Relaxed structures from a DFT study of C on B's site next to Mg on B's site in BN (F-43m)

They can include metastable forms, forms that only their symmetry keeps from distorting, and reference structures, such as a clean host or a free molecule. Many lattices were held, and may come from another functional. Learned potentials proposed many of the starting structures, and made any amorphous part.

A supercell with the defect (106 B, 1 C, 1 Mg and 108 N atoms, charge -2), relaxed in r2SCAN:
216
Lattice="0 10.8294 0 -10.8294 0 0 0 0 10.8294" pbc="T T T"
B -5.406 1.802 0.007
B -5.419 5.413 0.005
B -3.619 7.211 0.003
B -5.401 9.01 0.001
B -1.819 9.011 0.03
C -8.567 1.517 0.469
N -6.262 0.853 0.877
N -2.71 0.902 0.897
N -4.516 2.71 0.907
N -0.898 2.715 0.889
N -8.101 2.82 0.908
N -9.938 4.529 0.895
N -6.316 4.521 0.906
N -2.713 4.519 0.901
N -8.12 6.318 0.902
N -4.518 6.311 0.904
N -0.91 6.32 0.902
N -9.931 8.112 0.9
N -6.306 8.11 0.906
N -2.736 8.092 0.906
N -8.107 9.888 0.91
N -4.503 9.916 0.905
N -1.026 9.799 1.032
N -9.729 1.023 1.101
B -7.423 1.569 1.572
B -5.395 -0.001 1.811
B -3.609 1.804 1.802
B -10.779 1.852 1.817
B -9.031 3.648 1.803
B -5.429 3.594 1.836
B -1.799 3.608 1.793
B -7.218 5.415 1.806
B -3.61 5.413 1.809
B -0.003 5.417 1.795
B -9.027 7.218 1.802
B -5.413 7.213 1.808
B -1.812 7.211 1.81
B -7.214 9.011 1.808
B -3.613 9.017 1.811
B -0.038 8.995 1.825
B -1.82 10.799 1.819
B -9.011 10.794 1.892
N -4.507 0.906 2.713
N -0.884 0.902 2.701
N -2.703 2.709 2.704
N -9.917 2.751 2.736
N -8.115 4.524 2.71
N -4.499 4.526 2.711
N -0.904 4.518 2.707
N -9.927 6.316 2.71
N -6.314 6.318 2.712
N -2.71 6.316 2.712
N -8.119 8.114 2.715
N -4.514 8.117 2.715
N -0.91 8.088 2.739
N -9.939 9.895 2.732
N -6.306 9.921 2.715
N -2.735 9.925 2.74
N -8.101 0.86 2.772
N -6.257 2.755 2.768
B -10.828 -0.001 3.611
B -7.196 0.005 3.631
B -3.618 0.004 3.619
B -9.002 1.81 3.621
B -5.421 1.836 3.601
B -1.797 1.807 3.601
B -10.822 3.627 3.617
B -7.187 3.596 3.597
B -3.608 3.614 3.609
B -9.018 5.416 3.609
B -5.411 5.414 3.613
B -1.806 5.416 3.608
B -7.218 7.217 3.612
B -3.61 7.219 3.612
B -0.004 7.209 3.618
B -9.025 9.013 3.621
B -5.413 9.024 3.613
B -1.812 9.021 3.619
N -9.924 0.905 4.516
N -6.307 0.906 4.525
N -2.705 0.907 4.512
N -8.113 2.711 4.518
N -4.498 2.715 4.526
N -0.901 2.715 4.511
N -9.925 4.523 4.517
N -6.313 4.528 4.527
N -2.707 4.52 4.51
N -8.119 6.319 4.515
N -4.511 6.322 4.516
N -0.904 6.316 4.516
N -9.926 8.116 4.52
N -6.315 8.121 4.516
N -2.712 8.122 4.519
N -8.116 9.919 4.524
N -4.517 9.929 4.521
N -0.905 9.928 4.516
B -9.021 0.002 5.418
B -5.416 0.008 5.414
B -1.805 0.006 5.414
B -10.828 1.81 5.415
B -7.217 1.807 5.415
B -3.612 1.817 5.41
B -9.019 3.61 5.414
B -5.414 3.616 5.414
B -1.809 3.619 5.407
B -7.216 5.415 5.417
B -3.611 5.42 5.413
B -0.001 5.421 5.409
B -9.024 7.219 5.414
B -5.414 7.222 5.416
B -1.807 7.224 5.415
B -7.217 9.024 5.417
B -3.611 9.029 5.416
B 0.001 9.028 5.416
N -8.12 0.904 6.318
N -4.523 0.908 6.311
N -0.906 0.91 6.312
N -9.928 2.714 6.313
N -6.32 2.712 6.32
N -2.72 2.721 6.302
N -8.122 4.514 6.317
N -4.516 4.522 6.317
N -0.91 4.531 6.298
N -9.928 6.319 6.303
N -6.317 6.321 6.319
N -2.712 6.326 6.314
N -8.116 8.12 6.315
N -4.512 8.125 6.318
N -0.905 8.126 6.313
N -9.925 9.929 6.317
N -6.31 9.929 6.315
N -2.711 9.932 6.313
B -7.212 0.002 7.215
B -3.624 0.012 7.204
B 0.001 0.011 7.227
B -9.03 1.805 7.231
B -5.423 1.811 7.22
B -1.821 1.828 7.198
B -7.23 3.607 7.226
B -3.618 3.621 7.212
B -0.015 3.634 7.2
B -9.031 5.417 7.211
B -5.419 5.418 7.219
B -1.811 5.426 7.212
B -10.827 7.216 7.205
B -7.218 7.218 7.217
B -3.61 7.227 7.219
B -9.018 9.024 7.214
B -5.413 9.027 7.217
B -1.802 9.036 7.222
N -9.932 0.908 8.123
N -6.323 0.905 8.132
N -2.75 0.915 8.077
N -8.132 2.706 8.13
N -4.526 2.719 8.115
N -0.94 2.758 8.053
N -9.938 4.542 8.091
N -6.322 4.514 8.12
N -2.725 4.532 8.108
N -8.119 6.314 8.111
N -4.516 6.323 8.119
N -0.911 6.328 8.111
N -9.924 8.094 8.087
N -6.311 8.115 8.113
N -2.708 8.13 8.12
N -8.088 9.933 8.102
N -4.514 9.929 8.116
N -0.901 9.937 8.117
B -1.832 0.052 8.994
B -7.234 1.818 9.047
B -3.623 1.819 9.012
B -0.043 1.887 9.002
B -9.08 3.595 9.037
B -5.423 3.616 9.025
B -1.823 3.637 9.005
B -7.229 5.412 9.02
B -3.618 5.424 9.022
B -0.011 5.421 9.013
B -9.019 7.208 9.013
B -5.414 7.217 9.023
B -1.805 7.229 9.024
B -10.796 9.008 9.005
B -7.206 9.008 9.013
B -3.605 9.032 9.026
B -9.02 10.811 9.021
B -5.411 10.828 9.023
N -1.069 1.07 9.763
N -10.031 2.79 9.834
N -9.785 9.785 9.795
N -4.511 0.905 9.919
N -6.321 2.714 9.933
N -2.753 2.754 9.917
N -8.13 4.525 9.915
N -4.526 4.524 9.926
N -0.935 4.546 9.913
N -9.93 6.32 9.918
N -6.312 6.31 9.924
N -2.719 6.325 9.923
N -8.087 8.082 9.919
N -4.509 8.116 9.925
N -0.901 8.122 9.926
N -6.296 9.891 9.914
N -2.71 9.934 9.925
N -8.085 0.888 9.987
B -3.603 0.001 10.828
Mg -10.807 0.077 10.813
B -1.833 1.84 10.784
B -10.824 3.6 10.779
B -7.22 3.641 10.822
B -3.628 3.624 10.827
B -9.03 5.415 10.823
B -1.814 5.422 10.821
B -7.208 7.204 10.824
B -0.002 7.221 10.826
B -8.998 8.99 10.799
B -7.171 10.77 10.824
